* W2CrSe4Te2 (P3m1), at 2 GPa: r²SCAN+rVV10 computed min. direct gap 0.748 eV
* trigonal Zn3Hg3S4Se2 (P3m1): Stillinger-Weber (force field) shear modulus (VRH average) 27.01 GPa, E_Hill 72.32 GPa, C11 110.5 GPa, C12 56.45 GPa, C13 54.02 GPa, C33 122.2 GPa
* hexagonal Ge3SiC4 (P-6m2), ε_[11-20] = +1%, uniaxial: r²SCAN+rVV10 volume per atom 15.2 A^3/atom
* tetragonal SnZnTi6 (P4/mmm), ε_biax = -1.5% in the (001) plane: r2SCAN volume per atom 16.7 A^3/atom
* monoclinic NiRu2 (C2/m): r2SCAN formation enthalpy 0.18 eV atom⁻¹
* tetragonal Co3MoSi5 (I-4m2): r²SCAN+rVV10 mean density of states in a window of roughly ±0.2 eV centred on EF 0.289 states/eV per atom
* cubic V2U (Fd-3m), ε_[001] = +1.5%, uniaxial: MACE-MPA-0 (machine-learned potential) lowest optical-branch frequency at the BZ center (negative for an imaginary mode) 40.41 cm⁻¹
* trigonal PtSn3S6Se2 (P3m1): r²SCAN+D3(BJ) formation enthalpy -0.52 eV atom⁻¹